Simulation summary

* 4H-SiC (P63mc), interstitial B, 4H polytype, charge +1, C3v symmetry: HSE06 at r2SCAN's lattice mean distance from B to 3 C neighbours (for the defect's B) 1.733 Å